Computed values

Task: estimate the HSE06 result for Ga on Si's site next to interstitial C in diamond cubic Si (space group Fd-3m) (charge 0, spin 1/2, about C2v symmetry, nucleus: Si with 4 Si at 2.34 to 2.36 Å, 5.25 Å from the atom with the most spin, mean of 4 alike) (remark: the isotropic part lacks core polarization).
Answer: isotropic ²⁹Si hyperfine coupling a -12.1 MHz and axial ²⁹Si hyperfine coupling b (A∥ = a + 2b) -1.44 MHz

Q: What does PBEsol on HSE06 geometries give for Fe substituting for Si in 4H-CSi (4H polytype, charge 0, spin 2, on the hexagonal site of Si, about Cs symmetry, nucleus: Si with 4 C at 1.86 to 1.89 Å, 3.09 Å from the atom with the most spin, the higher in isotropic coupling's size of 2 such) (remark: the isotropic part lacks core polarization)?
A: The isotropic ²⁹Si hyperfine coupling a is -8.10 MHz and the axial ²⁹Si hyperfine coupling b (A∥ = a + 2b) is -0.92 MHz.